Simulation summary

hexagonal K6Na3GaSb4 [#194], manganese at the gallium position, in the growth that favours it most by r2SCAN+rVV10 with HSE06 band edges -> E_f(q = +1, E_F = E_VBM) 0.36 eV, E_f(q = 0, E_F = E_VBM) 0.43 eV, E_f(q = -1, E_F = E_VBM) 1.30 eV